DFT results

DFT-PBEsol predicts that HgHfS$_2$ in No. 166 has a V/N of 23.6 Å^3/atom. DFT-r2SCAN gives Zr4N5 in I4/m (-0.8% biaxial strain in the (001) plane) an electronic DOS in a window of about ±0.2 eV centered on the Fermi energy of 0.185 states/eV per atom, a strain energy of 1.918 meV per atom and an average in-plane stress (σ$_{xx}$ + σ$_{yy}$)/2 (tensile > 0) of -2.706 GPa. MS2 predicts that calcium thioaluminate in No. 97 has a ΔE$_f$ of -1.54 eV atom⁻¹. r²SCAN+SOC predicts that Rh2Mg2Sn in P-3m1 has an electronic DOS in a window of about ±0.2 eV centered on the Fermi energy of 0.424 states/eV per atom. DFT-r2SCAN predicts that ordered PbS$_{0.6}$Se$_{0.2}$Te$_{0.2}$ in No. 160 (remark: doubtful) has an electron effective mass m* of 0.17 m_e. DFT-PBEsol gives ordered CuIn$_{0.5}$Ga$_{0.5}$S$_2$ in No. 121 (at 4.5 GPa) a V/N of 18.5 Å^3/atom. DFT (LDA) predicts that CsGaTe2 in Ama2 has a computed E$_g$^dir of 1.474 eV. DFT-r2SCAN predicts that PdPt$_2$Ni$_8$Mn in No. 38 has an electronic DOS in a window of about ±0.4 eV centered on the Fermi energy of 0.948 states/eV per atom, a spin polarization P close to the Fermi level of -65.71 % and a maximum spin magnetic moment on a single atom of 3.847 μ_B. DFT-HSE06 predicts that Al$_3$Cu$_5$Ir$_4$ in No. 156 has a computed electronic band gap of 0.00 eV. DFT-r2SCAN gives Y$_4$La in No. 166 an electronic DOS in a window of about ±0.2 eV centered on the Fermi energy of 1.525 states/eV per atom, a G$_{VRH}$ of 17.27 GPa, a Young's modulus (Voigt–Reuss–Hill average) of 44.45 GPa, an elastic stiffness coefficient c$_{11}$ of 64.59 GPa, an elastic stiffness coefficient c$_{12}$ of 23.02 GPa and an elastic stiffness coefficient c$_{13}$ of 17.11 GPa. DFT-r2SCAN gives Ag$_2$BaGeSSe$_3$ in No. 8 a median energy of optical transitions of 5.223 eV. rVV10 predicts that C12H12Br4CuN2 in P-1 (on the lattice of C12H12Cl4CuN2) (remark: doubtful: a missing or small moment may come from starting with too little spin, or none) has a computed electronic band gap of 0.00 eV.